Calculated properties

With OFR2, we obtain for Li substituting for Ti in L12 TiPd3 (Pm-3m) (1 in 8) a substitution energy E_sub of 0.80 eV. Calculations on an In dopant on a Ga site in LaAuGa₂ (R3̄m, #166) (1 in every 16 substituted) with mBEEF (remark: doubtful: it includes the strain energy of another functional's geometry) yield a substitution energy E_sub of 0.45 eV. Calculations on a Cl dopant on a Se site (6-fold site) in As₈Se₃ (R3̄m, #166) (1 in every 12 substituted) with PET-MAD-S 1.6 (machine-learned potential) (remark: doubtful: it includes the strain energy of another functional's geometry) yield a substitution energy E_sub of -0.01 eV. Calculations on a Cl dopant on a S site in Mg₃SSe₂ (Cc, #9) (1 in every 6 substituted) with DFT (r2SCAN) (remark: doubtful) yield a substitution energy E_sub of 1.80 eV. Calculations on a Pb dopant on an Al site in LiZn₂AlO₄ (I4̄2m, #121) (1 in every 5 substituted) with hybrid DFT (HSE06) (remark: doubtful: it includes the strain energy of another functional's geometry) yield a substitution energy E_sub of 7.16 eV. Calculations on an As dopant on a P site (site 3 of 5) in Mo₈P₅ (Pm, #6) (1 in every 10 substituted) with DFT (r2SCAN) yield a substitution energy E_sub of 1.20 eV. With DFT (r2SCAN), we obtain for an Al dopant on a Pt site in YPt₂B (P3₂12, #153) (1 in every 18 substituted) (remark: doubtful) a substitution energy E_sub of 2.31 eV. Calculations on a W dopant on an Ir site (site 1 of 2) in TaIr (Pmma, #51) (1 in every 12 substituted) with r2SCAN+D3(BJ)+SOC (remark: doubtful: it includes the strain energy of another functional's geometry) yield a substitution energy E_sub of 1.88 eV. With SevenNet-0+D3(BJ) (machine-learned potential), we obtain for a Cl dopant on a Se site (next to 3 Ti) in TiSn₂S₂Se₄ (P3̄m1, #164) (1 in every 16 substituted) a substitution energy E_sub of -1.01 eV. Calculations on a Bi dopant on a Hf site (site 1 of 3) in Hf₃SnO₈ (P2, #3) (1 in every 6 substituted) with hybrid DFT (HSE06) (remark: doubtful: it includes the strain energy of another functional's geometry) yield a substitution energy E_sub of 8.98 eV. With hybrid DFT (HSE06), we obtain for a Cu dopant on a Pd site in PdTeI (P4₂/mmc, #131) (1 in every 8 substituted) a substitution energy E_sub of 0.98 eV. With DFT (r2SCAN), we obtain for a Fe dopant on an Ir site (site 1 of 2) in Sc₂Ir₃Rh₃B₄ (P2/m, #10) (1 in every 6 substituted) a substitution energy E_sub of 0.80 eV.